| formula | system | functional | remark | reverse activation barrier from the separately adsorbed products [eV] | energy of the transition state relative to the gas-phase reactant [eV] |
|---|---|---|---|---|---|
| SiH2Cl2(ads) → SiHCl2(ads) + H(ads) on NiSi2(111) (Si termination, Ni precoverage 15.6 nm⁻²) | surface cell area 1.15 nm² | optB88-vdW//rev-vdW-DF2 | the same calculation in rev-vdW-DF2 missed its lab check on clean surfaces' barriers; the top lies below the separated reactants or products | -0.16 | -1.58 |